Simulation summary

formula, space group, case, theory, remark, calculated E_g [eV], experiment
rhombohedral MoAsBr, R3m, "isolated sheet, N = 4 layers", PBE+D3(BJ), -, 0.00, -
rhombohedral ordered InP0.6Sb0.4, R3m, -, DFT-PBEsol, -, 0.00, -
rhombohedral MoSeTe, R3m, -, HSE06@PBE, -, 0.94, -
WTiC2, P-6m2, "(11-20) surface, 5.4 Å film", DFT-r2SCAN, -, 0.00, -
Na2Au2TeSe, Amm2, "(010) surface, 4.7 Å film", DFT-PBE, -, 0.67, -
trigonal Ge5Si, P3m1, "(11-20) facet, 6.1 Å slab, dangling bonds saturated with H", DFT-PBE, -, 1.27, -
TiSiC2, P3m1, "(11-20) surface, 8.1 Å film", HSE03, -, 1.56, -
B20 RhSi, P213, "(001) facet, 4.7 Å thick layer", DFT-HSE06, -, 0.00, -
cubic SnF2, Fm-3m, "(111) facet, 16.7 Å thick layer", HSE06@PBE, -, 4.17, -
WMoO6, Pm, -, GLLB-SC, -, 2.87, -
orthorhombic CdLaCsN2, Cmc21, "(100) facet, 7.4 Å thick layer", DFT-PBEsol, -, 0.30, -
trigonal CoGe2, P-3m1, -, AM05, -, 0.00, "CoGe2 (phase not stated): band gap = 0 eV (metallic, no gap)"
Sn, Ia-3, "(110) surface, 5.6 Å film, hydrogen-capped", vdW-DF2, -, 0.89, "bulk Sn (α): band gap = 0.0 eV (0 K, direct)"
Zr4S4TeSe3, -, isolated sheet, DFT-PBEsol, -, 0.31, -
monoclinic GaAlIn2Se2Te2, Pm, -, DFT (LDA), doubtful: the gap is so narrow that the bands may be crossed or inverted, 0.06, -
tetragonal ordered Sn0.75Ge0.25O2, I-42m, -, PBEsol0, -, 2.90, -
beta-Ge3N4, P63/m, "(0001) surface, 6.2 Å film", HSE06+D3(BJ), -, 2.16, -
Na2GeS3, Cmc21, -, r2SCAN0, -, 4.61, -
rutile HfO2, -, -, WC, -, 3.90, HfO2 (phase not stated): band gap = 5.6 eV